Computed values

We ran HSE06 on C on Si's site near the interface of nitrided SiO2 on the polar faces of 4H-SiC (1.1 Å into the 4H-SiC from interface 2, the C face, (000-1), of 4H-SiC against nitrided SiO2, at a site bonded to 2 C + 2 N) (remark: one site in one model; one charge is only metastable; its depth differs with its charge; this method missed its lab check) and found that its transition level above valence band of 4H-SiC (-2/-4) is 4.01 eV, its transition level below conduction band of 4H-SiC (-2/-4) is -0.88 eV, its transition level above valence band of amorphous SiO2 (-2/-4) is 6.29 eV, its transition level below conduction band of amorphous SiO2 (-2/-4) is 1.18 eV, its transition level above valence band of 4H-SiC (-3/-4) is 3.89 eV and its transition level below conduction band of 4H-SiC (-3/-4) is -0.76 eV.